{"formula": "cubic barium zirconate (BaZrO3)", "sg": "Pm-3m", "case": "cleavage fracture on (100) planes, cubic perovskite, cut between planes 2.10 Å apart, Zr–O-terminated on one side and Ba–O-terminated on the other", "xc": "r2SCAN", "remark": "not checked against measurements; may depend on the slab's thickness", "work of cleavage into two relaxed (1×1) surfaces [J/m²]": 2.33, "sum of the unrelaxed surface energies of the two cleavage faces (γ1 + γ2) [J/m²]": 2.56, "rigid separation energy per cut bond [eV]": 0.56}
{"formula": "cubic gallium arsenide (GaAs)", "sg": "F-43m", "case": "Be_Ga at the Ga core of the vacancy-type Frank partial dislocation, partial with b = 1/3⟨111⟩ bounding a (111) stacking fault, ξ ∥ ⟨110⟩, lowest-energy core of those found, 1 defect per 16.0 Å of line length", "xc": "dielectric-dependent r2SCAN hybrid on r2SCAN geometries", "remark": "the same calculation in r2SCAN missed its lab check in Si; includes the potential of a charged line, which depends on the cell", "segregation energy to the dislocation for charge state -1, sign chosen so that positive means attraction [eV]": 0.15}
{"formula": "gaseous AlCl2(hmds)", "case": "name: (bis(trimethylsilyl)amido)dichloroaluminium", "xc": "G0W0@ωB97X-D3(BJ)//ωB97X-D3(BJ)", "remark": "not checked against measurements", "BE of occupied level 2 (levels counted from the highest, degeneracies grouped) [eV]": 10.7, "BE of occupied level 3 (levels counted from the highest, degeneracies grouped) [eV]": 11.1, "BE of occupied level 4 (levels counted from the highest, degeneracies grouped) [eV]": 11.6, "BE of occupied level 5 (levels counted from the highest, degeneracies grouped) [eV]": 11.8, "BE of occupied level 6 (levels counted from the highest, degeneracies grouped) [eV]": 11.9, "BE of occupied level 7 (levels counted from the highest, degeneracies grouped) [eV]": 12.1}
{"formula": "hexagonal zirconium diboride (ZrB2)", "sg": "P6/mmm", "case": "Cd-on-Zr substitution (CdZr)", "xc": "optB86b-vdW on r2SCAN geometries", "remark": "not checked against measurements; may not be converged with the cell's size", "defect formation energy of dissolved Cd, chemical potentials fixed by bulk Cd and bulk Zr [eV]": 5.58}
{"formula": "reaction Hf(NH3)Cp2Cl2* → Hf(HCl)(NH2)Cp2Cl* on Hf/N-terminated HfN(100)", "xc": "harmonic transition-state theory on optB88-vdW//rev-vdW-DF2", "remark": "the same calculation in rev-vdW-DF2 missed its lab check on barriers; the barrier may be far too high, as the path may not begin at the reactant's lowest pose; only an estimate, as no saddle converged", "log10 of the forward rate constant in s⁻¹ at 200 °C": -7.1, "log10 of the forward rate constant in s⁻¹ at 300 °C": -3.5, "log10 of the forward rate constant in s⁻¹ at 400 °C": -1.0}
{"formula": "a shorted capacitor of wurtzite Ga0.67Sc0.33N (0001) between W(110) electrodes", "case": "8 cation planes thick, ordered alloy with zigzag chains of the rarer cation, bcc W strained to fit the film, single domain", "xc": "r2SCAN+rVV10", "remark": "this method missed its lab check; an interface reacted; includes any change in the interface's bonding", "electron barrier with polarization pointing away from the electrode minus that with it pointing toward the electrode [eV]": -0.68, "effective screening length λ_eff [angstrom]": -0.025}
{"formula": "bare Ta(110) surface", "case": "reaction B2H6 → H* + B2H5* (dissociative adsorption), surface cell area 1.23 nm²", "xc": "RPBE//r2SCAN+rVV10", "remark": "not checked against measurements; other bonds change too", "ΔE_rxn from the separated reactants to the product [eV]": -3.59}
{"formula": "amorphous In-Zn oxide (In:Zn = 2:1)", "case": "O atom (bonded to 2 In and 2 Zn at 1.98 to 2.19 Å), defect-free, quenched sample 8", "xc": "r2SCAN", "remark": "such values missed their lab check; a learned potential made the glass", "¹⁷O quadrupole coupling C_Q (eQV_zz/h) [MHz]": -2.30, "asymmetry parameter η of the electric field gradient tensor": 0.38}